First-principles data

- Al₂RuHf₆ (P6̄2m), neutral missing Hf atom (13-fold site), periodic cell with 27 atoms: TPSS density of states within about 0.4 eV of the Fermi level 0.969 states/eV per atom
- ZnNiCoZr (F4̄3m), neutral Co on the Ni site, periodic cell with 32 atoms: DFT-PBEsol (remark: doubtful) density of states within about 0.4 eV of the Fermi level 0.686 states/eV per atom, spin polarisation near the Fermi level 5.19 %, net spin moment of the cell 2.309 μB, largest spin moment on one atom 0.733 μB
- Ga₃Y (Pm3̄m): MS2 (remark: doubtful) density of states within about 0.4 eV of the Fermi level 0.352 states/eV per atom
- Co₃Ru₃Ta₂ (P4mm), Pt incorporated on the Co sublattice (next to 4 Co, 4 Ru and 4 Ta), 1/12 substitution: TM density of states within about 0.4 eV of the Fermi level 1.030 states/eV per atom
- TaW3S5Te3 (Pm), Se substituting for S (site 2 of 5), 1 in 10: DFT-r2SCAN density of states within about 0.4 eV of the Fermi level 0.310 states/eV per atom
- AlHf₃N (Cmcm), Ag incorporated on the Hf sublattice (14-fold site), 1/18 substitution: OFR2 density of states within about 0.4 eV of the Fermi level 0.520 states/eV per atom
- Ga₄PdIr₃Y₂ (P4̄m2), neutral missing Ga atom (site 1 of 3), periodic cell with 30 atoms: DFT (LDA) density of states within about 0.4 eV of the Fermi level 0.509 states/eV per atom
- Au3CuIn2Sn6 (P-3m1): r2SCAN+D3(BJ) density of states within about 0.4 eV of the Fermi level 0.383 states/eV per atom
- dinickel germanide (P6₃/mmc), Mg incorporated on the Ge sublattice, 1/12 substitution: DFT-r2SCAN density of states within about 0.4 eV of the Fermi level 0.554 states/eV per atom
- Y4Pd3Cu (Pmm2): BEEF-vdW density of states within about 0.4 eV of the Fermi level 0.706 states/eV per atom
- GaZr₂S₄ (P2/m): DFT-PBEsol density of states within about 0.4 eV of the Fermi level 0.323 states/eV per atom
- GaAu₂CaGe (P4/nmm), neutral missing Ge atom, periodic cell with 30 atoms: DFT (LDA) density of states within about 0.4 eV of the Fermi level 0.423 states/eV per atom
- Sc₆S₅ (C2/m), neutral missing Sc atom (site 2 of 2), periodic cell with 33 atoms: DFT-r2SCAN density of states within about 0.4 eV of the Fermi level 0.469 states/eV per atom
- PtLa₂As₂ (P6₃/mmc): DFT-PBEsol density of states within about 0.4 eV of the Fermi level 0.265 states/eV per atom
- InZr₄C₂Se (P6̄m2), neutral In on the Se site, periodic cell with 32 atoms: DFT-PBEsol density of states within about 0.4 eV of the Fermi level 0.299 states/eV per atom
- Pt₃RuZr₂Si₄ (P4̄m2), Ta incorporated on the Zr sublattice, 1/8 substitution: HSE03 density of states within about 0.4 eV of the Fermi level 0.246 states/eV per atom